With r²SCAN+rVV10, we obtain for the band of the umbrella of CH3 bonded to N (3 modes per cell) at the reacting site after the step O-H* + Hf(NEtMe)4 → O-Hf(NEtMe)3* + HNEtMe on amorphous SiO2 with a surface OH density of 4.1 nm⁻² (lateral cell size 1.5 nm²) (remark: such values missed their lab check in r2SCAN+rVV10; one small patch, and a learned potential made the glass; the product may have lower forms) a harmonic wavenumber of the band's lowest mode of 1432 cm-1 and a harmonic wavenumber of the band's highest mode of 1444 cm-1. With r2SCAN meta-GGA, we obtain for a Zn atom (neighbours O at 1.94, 2.00, 2.01 and 2.16 Å; H at 1.69 Å; nearest metal Zn at 2.90 Å; 1.69 Å from the defect) at interstitial H (charge 0; as H on metal; nearest metals Zn at 1.7 Å, Ga at 2.1 Å, Zn at 2.8 Å, Ga at 3.2 Å and In at 3.4 Å) in amorphous InGaZnO4 generated with a cooling rate of 3 K/ps (remark: a learned potential made the glass; the isotropic part lacks core polarization; this form is never the stable one in HSE06) an isotropic ⁶⁷Zn hyperfine coupling of -12.7 MHz, a principal ⁶⁷Zn hyperfine value (smallest in size) of 8.7 MHz, a principal ⁶⁷Zn hyperfine value (middle in size) of -14.5 MHz and a principal ⁶⁷Zn hyperfine value (largest in size) of -32.3 MHz.